DFT results

triclinic Ag16Cu8P8PoS31 (P1, No. 1) by r2SCAN → energy of formation -0.3 eV per atom